DFT results

the Ni-Ag-Cu-Al compound Ni3AgCuAl3 (Pmm2) was studied in PBEsol, where its formation energy per atom equals -0.3 eV per atom. Na2O (P63mc) was studied in HSE06, where its formation energy per atom equals -1.1 eV per atom. Experiment gives Na2O (anti-fluorite, Fm-3m) a formation enthalpy of -99.4 kcal/mol (298 K). Within PBEsol, calcium chromium fluoride (CaCrF5) (Immm) (remark: doubtful: it relaxed to a cell whose proportions differ from the given one's by over 8%) is found to have a formation energy per atom of -3.2 eV per atom. the Ca-Mg-Ga-Al compound CaMgGa2Al (I-4m2) was studied in PBEsol, where its formation energy per atom equals -0.4 eV per atom. Within PBEsol, MoFe3Te4 (P-43m) is found to have a formation energy per atom of 0.1 eV per atom. Within r2SCAN, Cu2S2Se2TiZn (P1) is found to have a formation energy per atom of -0.8 eV per atom. Within MACE-MPA-0 (machine-learned potential), ZnCoC4N4Se4 (I-4) is found to have a formation energy per atom of 0.2 eV per atom. VPd2Au (R-3m) was studied in HSE06, where its formation energy per atom equals -0.2 eV per atom. Pb4SSeTe2 (Imma) (Imma-ordered, unlike-pair fraction 46%) was studied in PET-OMat-S (machine-learned potential), where its formation energy per atom equals -0.5 eV per atom. Within LDA, the Ir-Ni-Ag-Al compound IrNi3Ag6Al2 (P3m1) (remark: doubtful: it includes the strain energy of another functional's geometry) is found to have a formation energy per atom of 0.1 eV per atom. Fe5CoNi6 (Cmmm) was studied in PET-OMat-S (machine-learned potential), where its formation energy per atom equals -0.1 eV per atom. Within r2SCAN, Sc3O (P6322) is found to have a formation energy per atom of -1.6 eV per atom. S5Se2TeZr4 (Cm) was studied in SCAN+rVV10, where its formation energy per atom equals -1.6 eV per atom. Within PBEsol, PbAuBiSe3 (P21/m) is found to have a formation energy per atom of -0.3 eV per atom. Within GAM, hafnium palladium oxide (Hf3PdO) (Cmcm) (remark: doubtful: it includes the strain energy of another functional's geometry) is found to have a formation energy per atom of -1.0 eV per atom. Within PBEsol, rhodium aluminum silicide (Rh3Al3Si) (R-3m) is found to have a formation energy per atom of -0.8 eV per atom. Within HSE06, Ag2CdGeS3Te (P1) is found to have a formation energy per atom of -0.4 eV per atom. BaYCrNiO5 (P4mm) was studied in LDA (remark: doubtful: it includes the strain energy of another functional's geometry), where its formation energy per atom equals -2.6 eV per atom. C6H8Cl2N2Pt (P2/c) was studied in rMS-RPBEl (remark: doubtful: it includes the strain energy of another functional's geometry), where its formation energy per atom equals -0.1 eV per atom. As2Ni3P5Sn (P21/m) was studied in PBE, where its formation energy per atom equals -0.1 eV per atom. Pd4In3Sn3 (P2/c) was studied in r²SCAN+D3(BJ) (remark: doubtful: it includes the strain energy of another functional's geometry), where its formation energy per atom equals -0.4 eV per atom. the Pd-Au-In compound Pd2Au3In3 (P-62m) was studied in HSE06 (remark: doubtful: it includes the strain energy of another functional's geometry), where its formation energy per atom equals -0.4 eV per atom. Mg2TaPt4Si3 (P-4m2) was studied in PET-OMat-S (machine-learned potential), where its formation energy per atom equals -0.6 eV per atom. Ag2BeSSnTe3 (P1) was studied in HSE06, where its formation energy per atom equals -0.3 eV per atom. Within LDA, Cu4Si2SeSTe4 (Cm) (remark: doubtful: it includes the strain energy of another functional's geometry) is found to have a formation energy per atom of -0.1 eV per atom. the Ti-Al compound TiAl7 (Fm-3m) was studied in PBEsol, where its formation energy per atom equals -0.1 eV per atom. Fe2Ga2Ir2TiZr (I-4) was studied in PBEsol, where its formation energy per atom equals -0.5 eV per atom. Tl3Bi (P63/mmc) was studied in PBEsol, where its formation energy per atom equals 0.1 eV per atom. Within PET-OMat-S (machine-learned potential), Pb3S2Sn3Te4 (P4mm) is found to have a formation energy per atom of -0.4 eV per atom. Within vdW-DF-cx, Sc2Pt11AuIn2 (I4/mmm) (remark: doubtful: it includes the strain energy of another functional's geometry) is found to have a formation energy per atom of -0.7 eV per atom. cobalt nickel silicide (CoNi2Si3) (P4/mmm) was studied in PBEsol, where its formation energy per atom equals -0.4 eV per atom. Within MS2, the Mo-Ir-Co compound Mo2Ir3Co3 (P-6m2) (remark: doubtful: it includes the strain energy of another functional's geometry) is found to have a formation energy per atom of -0.2 eV per atom.